First-principles data

- CaThI4Br2 in C2: r²SCAN+D4 enthalpy of mixing ΔH$_{mix}$ from the C2/m end members CaThI$_6$ and CaThBr$_6$ 8.863 meV/atom